formula; symmetry; system; theory; remark; surface energy γ [J/m^2]
Pt3Ni2Al(0 1 0) slab; Cmmm, No. 65; 17.4 Å slab; r2SCAN; doubtful; 2.1
CsC(0 1 0) slab; Pnma, No. 62; 9.8 Å slab; PBEsol; doubtful: the cells may differ in a second way, such as a distortion that only some of them made, so their differences needn't come from the stated change; 0.2
LiScAuAl(1 1 0) slab; F-43m, No. 216; 9.0 Å slab; SCAN; doubtful: it includes the strain energy of another functional's geometry; 1.4
MgGaAs(0 0 1) slab; C2, No. 5; 15.0 Å slab; MACE-MPA-0 (machine-learned potential); doubtful; 0.4
CoNiAs(1 1 0) slab; F-43m, No. 216; 7.6 Å slab; HSE06; doubtful: it includes the strain energy of another functional's geometry; 1.4
PtPd4Cu4(0 0 1) slab; I4/mmm, No. 139; 3.7 Å slab; PET-OMAD-S (machine-learned potential); -; 1.8
HfTa4Si3; I4/mcm; (101) surface, 9.0 Å film; PET-OMat-S (machine-learned potential); -; 1.9
Ba2Ag(1 0 1) slab; I4/mmm, No. 139; 11.7 Å slab; HSE06; doubtful: it includes the strain energy of another functional's geometry; 0.5
tetrataenite (NiFe); -; (1 1 0)-oriented surface, 3.5 Å slab; PBEsol; -; 2.7
CaMg3Zn(0 1 0) slab; P21/m, No. 11; 8.5 Å slab; HISS; doubtful: it includes the strain energy of another functional's geometry; 0.7
NiV2S4(0 1 0) slab; C2/m, No. 12; 7.9 Å slab; PBEsol; -; 0.8
Mo3Cr4(1 1 0) slab; I4/mmm, No. 139; 8.4 Å slab; PBEsol; -; 3.1
Au2Ag(1 0 0) slab; Pnma, No. 62; 5.8 Å slab; HSE06; doubtful: it includes the strain energy of another functional's geometry; 1.0
PdNiIn3(11-20) slab; P-3m1, No. 164; 8.9 Å slab; r2SCAN+rVV10; -; 1.2
Nb5S2; I4/mmm; (110) surface, 11.8 Å film; BLYP; doubtful: it includes the strain energy of another functional's geometry; 1.0
zinc-blende beryllium polonide(1 1 0) slab; -; 10.3 Å slab; PET-MAD-S 1.6 (machine-learned potential); -; 0.4